formula & case & theory & remark & result \\
\hline
fluorinated (111) surface of cubic bixbyite In₂O₃ with 10.1 F atoms per nm² & surface In atom (bonded to 4 F and 2 O; 1.3 Å below the surface's top heavy atom) & PBEsol ΔSCF on r2SCAN+rVV10 geometries & its lab check passed, but had no case like this; one of several forms of this termination & In 3d5/2 core-level shift with respect to the substrate line 1.02 eV \\
HexSH adsorbed on TiN(111), with a full layer of O in the places of the next N & coverage 0.68 per nm², intact & rev-vdW-DF2 & an idealized termination & shortest bond from adsorbate S to surface Ti 2.70 Å \\